{"compound": "a-InGaZnO4 model prepared by cooling at 3 K/ps", "system": "hydroxyl's O at interstitial H (charge -1; with two electrons trapped on metals)", "method": "r²SCAN", "remark": "such values missed their lab check; a learned potential made the glass; some sites may ionize in a larger cell; some sites aren't minima in HSE06; most sites include a lasting rearrangement of the glass; most sites are probably less stable than at charge +1", "mean magnitude of the ¹⁷O quadrupolar coupling constant C_Q over 28 sites [MHz]": 5.53, "¹⁷O NMR quadrupolar coupling magnitude abs(C_Q), lowest of 28 sites [MHz]": 3.09, "maximum absolute nuclear quadrupole coupling constant C_Q of oxygen-17 among 28 sites [MHz]": 7.65, "standard deviation (1σ) of the magnitude of the ¹⁷O quadrupolar coupling constant C_Q over 28 sites [MHz]": 1.13, "3-site mean of the magnitude of C_Q = eQV_zz/h for O-17 bound to 1 Ga and 1 Zn [MHz]": 6.28, "3-site mean of the magnitude of C_Q = eQV_zz/h for O-17 bound to 2 In and 1 Zn [MHz]": 4.44}